DFT results

gallium(III) nitride (GaN), vacancy-scandium pair (V_{Ga}–Sc_{Ga}), charge -1, spin 1, about Cs symmetry, nucleus: Ga with 4 N at 1.92 to 1.95 Å, 1.92 Å from the atom with the most spin, mean of 2 alike by PBEsol on HSE06 geometries => ⁶⁹Ga quadrupole coupling constant 11.4 MHz, Voronoi atomic spin population ρ -0.002 electrons
β-gallium(III) oxide (space group C2/m, #12), vacancy-indium pair (V_{Ga}–In_{Ga}), charge -2, spin 1/2, on the Ga site with 4 O at a mean 1.84 Å and the Ga site with 6 O at a mean 2.00 Å, about Cs symmetry, nucleus: Ga with 6 O at 1.91 to 2.11 Å, 1.97 Å from the atom with the most spin, mean of 2 alike by HSE06 => ⁶⁹Ga quadrupole coupling constant 12.0 MHz, quadrupole asymmetry parameter 0.38, Voronoi atomic spin population ρ -0.007 electrons, site-projected net spin of s character (PAW sphere) -0.005 electrons, p-projected spin magnetization within the atom's PAW sphere -0.008 electrons, d-projected spin magnetization within the atom's PAW sphere 0.001 electrons